Calculated properties

1. monoclinic ZnGaInO4 (P2/m), tungsten–lithium complex (W_In–Li_Zn), Ga and Zn ordered in rows, charge +1, spin 1/2, on the In site with 6 O at a mean 2.19 Å, about C1 symmetry, nucleus: W with 6 O at 1.85 to 2.08 Å, part of the defect and with the most spin: DD-PBE0 on HSE06 geometries (remark: transition-metal guests' couplings missed their lab check; sensitive to the k-mesh; much of the isotropic part may be the PAW potential's error; the PAW potential made test molecules' isotropic parts too large; the orbital term is left out, and may be large; the isotropic part lacks core polarization) A_iso(¹⁸³W) -123 MHz
2. ferroelectric TaLiO3, silver interstitial (Ag_i): DD-RSH-CAM (remark: this charge state isn't settled) shortest Ag–O bond length, q = +5 1.96 Å, shortest Ag–O bond length, q = +4 1.99 Å, shortest Ag–O bond length, q = +3 2.15 Å, shortest Ag–O bond length, q = +2 2.14 Å, shortest Ag–O bond length, q = +1 2.20 Å, shortest Ag–O bond length, q = 0 2.20 Å
3. A-La2O3, yttrium–strontium complex (Y_La–Sr_La), charge 0, spin 1/2, about C1 symmetry, nucleus: Sr with 7 O at 2.42 to 2.88 Å, part of the defect, 2.72 Å from the atom with the most spin: DD-PBE0 on HSE06 geometries (remark: a lower, rearranged state exists) ⁸⁷Sr quadrupolar coupling constant CQ 52.8 MHz, Voronoi atomic spin population ρ -0.007 electrons
4. 2H-WS2 (P63/mmc), N on S's site, 2H polytype, at the measured lattice, charge 0, C3v symmetry, local vibrational mode: the highest of 3: DFT (r2SCAN) mode kinetic energy fraction on the defect N 0.91, inclination to the c axis of the motion of the nitrogen atom in the defect 4 deg
5. TiN(111) slab capped by a complete layer of NH in place of the next N plane, N atom (in C8H24N4Ta; bonded to 2 C and Ta; accepting an H bond from N; one of 4 alike) of the adsorbed product of the step N-H* + Ta(NMe2)5 → N-Ta(NMe2)4* + HNMe2, θ = 1.08 nm⁻²: PBEsol ΔSCF on r2SCAN+rVV10 geometries (remark: its lab check passed, but had no case like this; an idealized termination; the product may have lower forms; the hole is probably overscreened in this small cell) N 1s core-level binding energy relative to EF (calibrated against one experimental peak) 398.45 eV, N 1s BE shift from the substrate signal 1.02 eV
6. monoclinic HfO2 (P21/c), yttrium–carbon complex (Y_Hf–C_O), charge +2, spin 1/2, on the O site with 3 Hf at a mean 2.08 Å, about C1 symmetry, nucleus: O with 1 C at 1.37 Å, 1 Hf at 2.12 Å and 1 Y at 2.29 Å, 1.37 Å from the atom with the most spin: r2SCAN on HSE06 geometries (remark: in a test radical the isotropic part was over 25% off the all-electron value) ¹⁷O A_iso -23.2 MHz, uniaxial hyperfine constant b of the oxygen-17 nucleus (A∥ = a + 2b) -20.3 MHz
7. SiO2 on Si(001), added C atom (bonded to 3 H at 1.09 Å and 1 Si at 1.83 Å; 2.7 Å into the amorphous SiO2 from the interface) at a Si dangling bond (backed by three O) with added CH3 (charge 0; 2.8 Å into the amorphous SiO2 from the interface) in a stack: HSE06 ΔSCF (remark: atoms' shifts narrowly missed their lab check; one small model of the interface) C 1s BE (vs. Si VBM, calibrated to one measured peak) 283.49 eV
8. NH2 on C6H6/Mo(321) at a precoverage of 1.2 C6H6/nm², in-plane cell area 1.67 nm²: r2SCAN+rVV10//rev-vdW-DF2 (remark: the same calculation in rev-vdW-DF2 missed its lab check on clean surfaces; the clean surface's cell may differ in width) change in adsorbate binding energy from the clean surface (positive = weakened, negative = strengthened) 0.05 eV
9. 2H-MoS2, hydrogen–fluorine complex (H_i–F_S), 2H polytype, at the measured lattice, charge -1, Cs symmetry, local vibrational mode: the highest of 4: hybrid DFT (HSE06) ω_harm 1239 1/cm
10. low-cristobalite SiO2(101) (single-silanol coverage: 4.9 nm⁻²), band of the symmetric C-H stretch of CH3 bonded to N (2 modes per cell) at the reacting site after the step O-HfCl3* + Me2NNH2 → O-HfCl2(NHNMe2)* + HCl (earlier: HfCl4 binds at O-H and loses Cl as HCl), in-plane cell area of 1.6 nm²: r2SCAN+rVV10 (remark: not checked against measurements; the product may have lower forms) IR intensity per cell with the field normal to the surface 33 km/mol
11. diffusion of subsurface O toward the stepped Rh(211) surface, O adlayer at 9.9 at./nm² (7 at./cell), only the most weakly held atom starting below the surface, from its energetically preferred site within a depth of 2.15 Å to its preferred surface site: rev-vdW-DF2 (remark: not checked against measurements; metastable, as a structure with another adatom moved lies lower; rough, as the saddle is mainly a motion of other atoms; the saddle leads to a state with another adatom moved) barrier zero-point correction ΔZPE -0.03 eV, attempt frequency ν0 (T = 300 °C) 8e+12 s⁻¹
12. ordered Hf0.5Zr0.5O2 (Pc), silicon–silicon complex (Si_Hf–Si_Hf), polar orthorhombic phase, Hf and Zr in alternate (001) planes, charge -1, spin 1/2, about C1 symmetry, nucleus: Hf with 7 O at 2.01 to 2.27 Å, 3.42 Å from the atom with the most spin: DD-PBE0 on HSE06 geometries (remark: hardly checked against measurements for such a metal; this charge is never the stable one; the isotropic part lacks core polarization) ¹⁷⁷Hf Fermi contact hyperfine interaction -9.54 MHz, axial part (A∥ − A_iso)/2 of the ¹⁷⁷Hf hyperfine tensor 2.41 MHz